{"formula": "PtCoNi₆", "sg": "P-6m2, hexagonal", "xc": "WC", "remark": "doubtful: it includes the strain energy of another functional's geometry", "Ni₃Pt–Ni₃Co mixing energy (P63/mmc endmembers as reference) [meV/atom]": 13.64}